| Compound | Symmetry | Theory | Result |
|---|---|---|---|
| Ba₃PdGa₃ | Cmcm | r2SCAN | interband imaginary permittivity ε″ at 3 eV 12; interband imaginary permittivity ε″ at 5 eV 4.7 |
| NbPd6Ag | P4/mmm | r2SCAN | interband imaginary permittivity ε″ at 3 eV 20; interband imaginary permittivity ε″ at 5 eV 6.5 |
| BaMg₆Cd₂ | P4/mmm | r2SCAN | interband imaginary permittivity ε″ at 0.5 eV 79; interband imaginary permittivity ε″ at 0.75 eV 45; interband imaginary permittivity ε″ at 1 eV 45; interband imaginary permittivity ε″ at 1.25 eV 47; interband imaginary permittivity ε″ at 1.5 eV 25; interband imaginary permittivity ε″ at 2 eV 14 |
| PaNiBN | P4/nmm | r2SCAN | interband imaginary permittivity ε″ at 3 eV 12; interband imaginary permittivity ε″ at 5 eV 5.9 |
| ordered Sr₀.₅Ca₀.₅Ag | Amm2 | r2SCAN | interband imaginary permittivity ε″ at 3 eV 3.1; interband imaginary permittivity ε″ at 5 eV 2.6 |
| Ir₃Ga | I4/mmm | r2SCAN | interband imaginary permittivity ε″ at 0.5 eV 57; interband imaginary permittivity ε″ at 0.75 eV 51; interband imaginary permittivity ε″ at 1 eV 41; interband imaginary permittivity ε″ at 1.25 eV 47; interband imaginary permittivity ε″ at 1.5 eV 49; interband imaginary permittivity ε″ at 2 eV 40 |
| Ti₃Ta₂Ge₃ | P6₃/mcm | r2SCAN | interband imaginary permittivity ε″ at 3 eV 11; interband imaginary permittivity ε″ at 5 eV 12 |
| Co2Al | Cmmm | r2SCAN | interband imaginary permittivity ε″ at 0.5 eV 45; interband imaginary permittivity ε″ at 0.75 eV 20; interband imaginary permittivity ε″ at 1 eV 20; interband imaginary permittivity ε″ at 1.25 eV 25; interband imaginary permittivity ε″ at 1.5 eV 29; interband imaginary permittivity ε″ at 2 eV 14 |